Simulation summary

Within r2SCAN+rVV10, a rearranged form of fluorinated α-Al2O3(1-102), with terminal F and bridging F, after replacing 1.6 O per nm² by 2 F each (1.22 nm² cell) (remark: a rebuilt layer, which a real surface needn't reach; from a provisional projection) is found to have a mean ICOHP of the intact back bonds to F before the modification (lifted surface Al bonded to 2 F of the added atoms) of -5.14 eV and a mean ICOHP of the intact back bonds to F after the modification (lifted surface Al bonded to 2 F of the added atoms) of -5.29 eV.